First-principles data

Calculations on Sc2Pd2Pb (space group P4/mbm) with r²SCAN+SOC yield a DOS near E_F (about ±0.4 eV) of 0.518 states/eV per atom.

With r2SCAN, we obtain for Nb3Te4 (space group P6_3/m) a DOS near E_F (about ±0.4 eV) of 0.406 states/eV per atom.

With PBEsol, we obtain for Cd incorporated on the Ga sublattice in VFe6Ga (space group P4/mmm) (1 out of 4) (remark: doubtful) a DOS near E_F (about ±0.4 eV) of 0.833 states/eV per atom, a degree of spin polarisation around E_F of -18.57 %, a total spin moment m_s of the cell of 43.89 Bohr magnetons and a maximum local spin moment of 2.461 Bohr magnetons.

Calculations on MgYPd (space group P-62m) with HSE06 yield a DOS near E_F (about ±0.4 eV) of 0.634 states/eV per atom.

Calculations on La2Cu3Si (space group P63/mmc) with r²SCAN+rVV10 yield a DOS near E_F (about ±0.4 eV) of 0.394 states/eV per atom.

Calculations on Ru incorporated on the Ti sublattice in ZrTiSe4 (space group P2/m) (1 out of 4) with r2SCAN yield a DOS near E_F (about ±0.4 eV) of 0.297 states/eV per atom, a degree of spin polarisation around E_F of -22.93 %, a total spin moment m_s of the cell of 1.31 Bohr magnetons and a maximum local spin moment of 0.873 Bohr magnetons.

With optB86b-vdW, we obtain for Ga substituting for Cu (site 3 of 3) in Pt2Cu5Zn (space group Pbam) (1 in 20) a DOS near E_F (about ±0.4 eV) of 0.230 states/eV per atom.

With r²SCAN+D3(BJ), we obtain for La5B2N4O2 (space group P-1) a DOS near E_F (about ±0.4 eV) of 0.241 states/eV per atom.

Calculations on HgMoNiIr (space group I4/mmm) with optB88-vdW yield a DOS near E_F (about ±0.4 eV) of 0.625 states/eV per atom.

Calculations on Sb incorporated on the Pd sublattice in MoSi2-type Ti2Pd (1 out of 9) with HSE06 yield a DOS near E_F (about ±0.4 eV) of 0.500 states/eV per atom.

Calculations on a neutral La-on-Zn antisite defect (4-fold site) in LaZn3Si (space group I4mm) (periodic cell with 25 atoms) with optPBE-vdW yield a DOS near E_F (about ±0.4 eV) of 0.365 states/eV per atom.

Calculations on a neutral Pd-on-Mg antisite defect in MgScPd6 (space group P4/mmm) (periodic cell with 32 atoms) with BEEF-vdW yield a DOS near E_F (about ±0.4 eV) of 0.841 states/eV per atom.

Calculations on HfZrCN (space group P4mm) with HSE03 yield a DOS near E_F (about ±0.4 eV) of 0.206 states/eV per atom.

Calculations on HfTiSe2Te2 (space group P-3m1) with HSEsol yield a DOS near E_F (about ±0.4 eV) of 0.322 states/eV per atom.

Calculations on a neutral Ag-on-Sr antisite defect (4-fold site) in Sr3Ag2 (space group R-3) (periodic cell with 30 atoms) with vdW-DF-C09 yield a DOS near E_F (about ±0.4 eV) of 0.636 states/eV per atom.

Calculations on CaCu3Ir4O12 (space group Im-3) with PBEsol yield a DOS near E_F (about ±0.4 eV) of 0.690 states/eV per atom.

With vdW-DF-cx, we obtain for HfTa4N4 (space group I4/m) a DOS near E_F (about ±0.4 eV) of 0.388 states/eV per atom.

With HSE06, we obtain for Al incorporated on the Sn sublattice in YNiSn (space group P31m) (1 out of 9) a DOS near E_F (about ±0.4 eV) of 0.346 states/eV per atom.

Calculations on Sc4AsTe4 (space group C2/m) with r2SCAN yield a DOS near E_F (about ±0.4 eV) of 0.349 states/eV per atom.

Calculations on a neutral Nb-on-Ti antisite in TiTa2Nb5 (space group I4/mmm) (32-atom cell) with r²SCAN+rVV10+SOC yield a DOS near E_F (about ±0.4 eV) of 1.428 states/eV per atom.

With HSE06, we obtain for Al substituting for Ge in Ti4Co7Ge6 (space group Im-3m) (1 in 12) a DOS near E_F (about ±0.4 eV) of 0.546 states/eV per atom.

Calculations on Lu4As2SbBi (space group P2/m) with r2SCAN yield a DOS near E_F (about ±0.4 eV) of 0.136 states/eV per atom.

Calculations on Ca2AuCu4As3 (space group P-4m2) with r2SCAN yield a DOS near E_F (about ±0.4 eV) of 0.289 states/eV per atom.

Calculations on a neutral vacancy on the Te sublattice (site 1 of 3) in Hf2TiSe3Te3 (space group P3m1) (periodic cell with 36 atoms) with rVV10 yield a DOS near E_F (about ±0.4 eV) of 0.408 states/eV per atom.

With PBEsol, we obtain for Mo substituting for Hf in Hf2Fe3Al (space group P63/mmc) (1 in 12) a DOS near E_F (about ±0.4 eV) of 0.708 states/eV per atom, a degree of spin polarisation around E_F of 8.29 %, a total spin moment m_s of the cell of 21.22 Bohr magnetons and a maximum local spin moment of 1.483 Bohr magnetons.

With PBEsol, we obtain for Sn5GeSi6C4 (space group Fmm2) a DOS near E_F (about ±0.4 eV) of 0.265 states/eV per atom and a formation energy referenced to the Pmm2 phases of Ge3Si3C2 and Sn3Si3C2 of 23.68 meV atom⁻¹.

With r²SCAN+rVV10, we obtain for a neutral vacancy on the Hf sublattice in Hf2MnIr (space group Fm-3m) (periodic cell with 32 atoms) a DOS near E_F (about ±0.4 eV) of 0.670 states/eV per atom.

With HSE06, we obtain for InCoTiS3 (space group P2_1/m) (remark: doubtful: the cell isn't fully relaxed) a DOS near E_F (about ±0.4 eV) of 0.031 states/eV per atom, a degree of spin polarisation around E_F of -81.77 % and a maximum local spin moment of 2.048 Bohr magnetons.

Calculations on D022 TaPd3 (space group I4/mmm) with HSE12s yield a DOS near E_F (about ±0.4 eV) of 0.289 states/eV per atom.

With r²SCAN+D3(BJ), we obtain for InBi2Te4 (space group R-3m) a DOS near E_F (about ±0.4 eV) of 0.325 states/eV per atom.

With r2SCAN, we obtain for a neutral Cu-on-Sc antisite (9-fold site) in Sc2Cu2Si3 (space group P21/m) (28-atom cell) a DOS near E_F (about ±0.4 eV) of 0.246 states/eV per atom.

Calculations on Y5PdCu4 (space group P4/mmm) with r2SCAN yield a DOS near E_F (about ±0.4 eV) of 0.641 states/eV per atom.